DFT results

Within HSE06-D3//r2SCAN+rVV10, Mn(MeCp)(CO)3 adsorbed on α-cristobalite SiO2(101) with 4.9 single silanols per nm² (coverage 0.61 per nm², intact) (remark: the same calculation in r2SCAN+rVV10 missed its lab check) is found to have an adsorption energy (negative if bound) of -0.77 eV.